DFT results

Calculations on an O atom (bonded to C; one of 5 alike) of intact adsorbed Mo(CO)6 on amorphous HfO$_2$ bearing 6.7 fluorine atoms per square nanometer (adsorbed at a surface density of 0.84 × 10¹⁴ per cm²) with HSE06 ΔSCF on r2SCAN+rVV10 geometries (remark: its lab check passed, but had no case like this; one small patch, and a learned potential made the glass; the surface is metastable, as it has a lower form) yield an O 1s BE (vs. E$_{vac}$ of the adsorbate-free surface, one-point calibration to experiment) of 539.85 eV and an O 1s binding energy shift relative to the substrate peak of 4.23 eV.
With LAK with a full core hole on r2SCAN geometries, we obtain for an O atom (neighbours Ga at 1.89 Å (which has 4 O), Ga at 1.97 Å (4 O), In at 2.23 Å (6 O), In at 2.43 Å (5 O); 3.97 Å from the defect) at an O vacancy (charge +2; the missing O was bonded to 2 In and 2 Ga; nearest metals Ga at 2.0 Å, Ga at 2.1 Å, In at 2.6 Å, In at 2.7 Å and In at 3.6 Å) in amorphous In-Ga mixed oxide with a molar In-to-Ga ratio of 3:1 (broadening = 1 eV, energy calibrated to expt. ZnO peak) (remark: such values missed their lab check; a learned potential made the glass) an O K-edge XANES onset energy at σ = 0.25 Mb of 532.54 eV, an O K-edge absorption centroid position in the 528–548 eV window of 538.29 eV, a location of the 1st of 2 maxima in the O K-edge absorption cross-section of 534.5 eV and an energy of the 2nd of 2 maxima in the oxygen K-edge X-ray absorption spectrum of 539.2 eV.
Calculations on the second transition state in the aqueous cleavage of the Si-Br bond of Si(SiH3)3-Br (a cluster model of silicon after a halogen's etch) by H3PO4 (3 further explicit waters, etchant at 1 mol/L, associative path; at this point: Si-Br breaks and H transfer) with B3LYP-D4/C-PCM yield a Si–Br(leaving group) distance of 2.979 Å and an imaginary frequency magnitude of 450 cm-1.
With HSE06, we obtain for O on N's site next to Zr on Al's site in wurtzite AlN (P63mc) (charge 0, spin 1, about Cs symmetry, nucleus: Zr with 4 N at 2.10 to 2.69 Å and 1 O at 2.21 Å, part of the defect and with the most spin) (remark: the ground state is unsure) a net spin within the atom's Voronoi cell of 1.057 electrons, a spin-up minus spin-down s occupation in the atom's PAW sphere of 0.069 electrons, a p-orbital spin population in the atom's PAW sphere of -0.001 electrons, a N$_d$↑ − N$_d$↓ in the atom's PAW sphere of 0.697 electrons and a f-orbital spin population in the atom's PAW sphere of 0.002 electrons.